At the PET-OMat-S (machine-learned potential) level, HfNb2Rh6Zn3 [#71] shows a ΔE_f of -0.59 eV atom⁻¹.
According to PET-OMAD-S (machine-learned potential), GaAl5N5As [#146] has a ΔE_f of -0.96 eV atom⁻¹.
According to r²SCAN, Ag2Al2SSe3 [#5] has a lattice constant a of 12.23 Å, a unit-cell parameter b of 5.989 Å, a unit cell dimension c of 5.880 Å, a crystal density of 4.723 g cm⁻³, a mean NN distance of 2.384 Å and a cell angle beta (conventional cell) of 118.4 °.
At the r²SCAN-L level, RbKH2Cl4 [#97] shows a formation energy referenced to the I4/mcm phases of KHCl2 and RbHCl2 of 3.442 meV/atom.
At the r²SCAN level, K2SO3 [#164] shows a static ε_r of 6.9.
At the r²SCAN level, PtRhCu10 [#12] shows a DOS near E_F (about ±0.4 eV) of 0.406 states/eV per atom, a max. Γ phonon freq. (computed cell) of 260.3 cm⁻¹ and a formation energy referenced to the Cmmm phases of RhCu5 and PtCu5 of 1.836 meV/atom.
At the r²SCAN+rVV10 level, LiGaTe2 [#156] shows a volume of 25.0 Å³ per atom.
According to RS-DDH, InGaAl2P4 [P-42m] has a calculated bandgap energy of 2.25 eV.
At the PBEsol level, Na3SbS2Se2 [#42] shows a harmonic average of the effective mass of holes over crystal directions of 0.744 m_0, a Hill shear modulus of 9.80 GPa, a polycrystalline Young's modulus (Hill) of 25.49 GPa, a Poisson's ratio ν_H in the Hill approximation of 0.301 and a polycrystalline longitudinal sound velocity of 3.116 km s⁻¹.
At the LDA level, SnGe3C2 [P3m1] (at 2.5 GPa) (remark: without LO-TO splitting) shows a highest optical phonon frequency at Γ of 667 cm⁻¹.
According to r²SCAN+D3(BJ), TiSnS2Se2 [P-3m1] (remark: doubtful: the gap is so narrow that the bands may be inverted) has an electron band mass of 0.83 m_0.
According to HSE06, LaMnSi3 [#107] has a DOS near E_F (about ±0.2 eV) of 0.331 states/eV per atom, a Hill shear modulus of 59.01 GPa, a polycrystalline Young's modulus (Hill) of 149.2 GPa, a C11 of 202.5 GPa, a C12 of 59.15 GPa and a C13 of 67.95 GPa.
At the r²SCAN level, GdTeSe2O [#129] (shear strain of +3.6% between the [100] and [001] directions) shows a DOS near E_F (about ±0.2 eV) of 0.129 states/eV per atom, a spin polarisation in the vicinity of the Fermi level of 0.46 %, a largest on-site spin moment of 6.928 μ_B, an energy relative to the unstrained structure of 1.731 meV/atom and a shear stress τ of 0.673 GPa.
According to r²SCAN, Sn5SSe3Te [R3m] (+0.75% uniaxial strain along [0001]) has a minimum optical phonon frequency ω_min at the Γ point (imaginary modes negative) of 30.60 cm⁻¹.
According to r²SCAN+D3(BJ), W2SnS3Se3 [#8] has a volume of 21.0 Å³ per atom.
At the HSE06 level, In3Al2NAs4 [#160] shows a DOS near E_F (about ±0.2 eV) of 0.047 states/eV per atom.